Calculated properties

GGA-PBEsol predicts that cubic SrVO3 (space group Pm-3m, #221) (+1.5% strain applied along the [110] axis) has a density of 5.534 g cm⁻³, an average nearest-neighbour interatomic distance of 2.066 Å, a d_min(O–first shell) of 1.900 Å, a longest O bond length in the first coordination shell of 1.919 Å and a mean ε_trans of -0.379 %. r2SCAN+rVV10 gives triclinic Br2 I2 O1 W1 (space group P-1, #2) (P-1 atomic arrangement with 57% mixed pairs) a density of 5.870 g cm⁻³, an average nearest-neighbour interatomic distance of 2.352 Å, a length of lattice vector a of 7.007 Å, a b-axis length of 7.082 Å and a unit-cell parameter c of 7.565 Å. r²SCAN predicts that tetragonal Al1 H5 Li2 (space group P4/mmm, #123) has a hole effective mass m_h* harmonically averaged over directions of 0.798 mₑ. vdW-DF3-opt2 gives Nb5MoRu4 (space group P4/mmm) an electronic density of states near the Fermi level (within about 0.2 eV) of 1.104 states/eV per atom. HLE17 predicts that orthorhombic Au1 Nb4 (space group Fmmm, #69) (+2.4% strain applied along the [001] axis) has a computed band gap of 0.00 eV. r2SCAN+D3(BJ) gives Ti4AlN3 (space group P63/mmc) (+3% biaxial strain in the (10-10) plane, other dimensions held) a strain energy per atom of 30.64 meV per atom and an average in-plane stress (σ_xx + σ_yy)/2 (tensile > 0) of 13.73 GPa. HSE predicts that orthorhombic Ag1 Ni1 Pd4 Sn2 (space group Pmmm, #47) has an electronic density of states near the Fermi level (within about 0.2 eV) of 0.303 states/eV per atom. LDA gives tetragonal B1 Ga2 Hf6 (space group P4/mmm, #123) a computed band gap of 0.00 eV. GGA-PBEsol gives triclinic Ag2 Br2 I2 Zn1 (space group P1, #1) a Hill shear modulus of 6.70 GPa, a polycrystalline Young's modulus (Hill) of 17.72 GPa, a ν_H of 0.323, an isotropic aggregate V_P of 2.204 km/s and a transverse elastic wave velocity in the polycrystal of 1.126 km/s. HSE predicts that cubic Cu2 H4 Rb1 Tl1 (space group F-43m, #216) has a density of 6.022 g cm⁻³, an average nearest-neighbour interatomic distance of 2.060 Å, a length of lattice vector a of 7.744 Å and an average distance from the Tl site to its 20 nearest neighbors of 3.267 Å. LDA predicts that cubic Ga1 Mn1 Rh2 (space group Fm-3m, #225) (noncoplanar tetrahedral spin state) has a magnetic moment of 0.00 μB/atom. PET-OMAD-S (machine-learned potential) gives tetragonal Ge1 Sn4 Te5 (space group I4, #79) (under biaxial strain of +3% in the (001) plane) an atomic volume of 31.8 Å³ per atom. r²SCAN gives tetragonal Ga1 Ir2 W1 (space group P4/mmm, #123) a bulk modulus B_0 of 291 GPa. MS0 gives monoclinic Br5 I1 Mg2 Mn1 (space group Cm, #8) (↑↓↑↓ spin stacking of (001) planes) a magnetic moment of 0.00 μB/atom. TM gives Fe3In2B2 (space group Cmmm) (spins ferromagnetic) an electronic density of states near the Fermi level (within about 0.4 eV) of 0.494 states/eV per atom, a near-E_F spin polarization of -22.86 % and a maximum atom-resolved spin moment of 2.197 μB. optB88-vdW predicts that LaFeSi (space group P4/nmm) (+3% biaxial strain in the (100) plane) has an electronic density of states near the Fermi level (within about 0.2 eV) of 0.974 states/eV per atom, a strain energy per atom of 14.80 meV per atom and an average in-plane stress (σ_xx + σ_yy)/2 (tensile > 0) of 3.659 GPa. SevenNet-0 (machine-learned potential) predicts that tetragonal Ag1 Mn1 Si1 (space group P4/nmm, #129) has an elastic stiffness coefficient c11 of 123.9 GPa, an elastic stiffness coefficient c12 of 74.76 GPa, an elastic stiffness coefficient c13 of 80.53 GPa, an elastic stiffness coefficient c33 of 188.8 GPa and an elastic stiffness coefficient c44 of -40.95 GPa. r²SCAN gives tetragonal Cd1 F6 Hf1 (space group P4/mmm, #123) (P4/mmm atomic arrangement with 33% mixed pairs) a density of 4.312 g cm⁻³ and an average nearest-neighbour interatomic distance of 2.023 Å. PET-OMat-S (machine-learned potential) predicts that Ru4Pt3 (space group Imm2) has a bulk modulus B_0 of 269 GPa. r²SCAN predicts that Cd3Zn5S4Se4 (space group P3m1) (at 6 GPa) has a computed band gap of 1.39 eV. r²SCAN predicts that monoclinic S2 Ta1 (space group P21/c, #14) has a density of 6.676 g cm⁻³, an average nearest-neighbour interatomic distance of 2.369 Å, a length of lattice vector a of 6.808 Å, a b-axis length of 5.978 Å, a unit-cell parameter c of 6.842 Å and a conventional unit-cell parameter β of 118.9 deg. Experimentally, S2 Ta1 (hexagonal, P63/mmc) has a density of 6.86 g/cm³. EAM (force field) predicts that orthorhombic Co1 Ni5 Pt6 (space group Immm, #71) has a bulk modulus B_0 of 217 GPa. PET-MAD-S 1.6 (machine-learned potential) predicts that tetragonal Au5 Cd4 (space group I4/mmm, #139) has a minimum optical phonon frequency ω_min at the Γ point (imaginary modes negative) of 38.94 1/cm. r2SCAN+D3(BJ) gives Hf2ZrNbS8 (space group P3m1) (-1.6% uniaxial strain along [1-100]) a mean ε_trans of 0.301 %.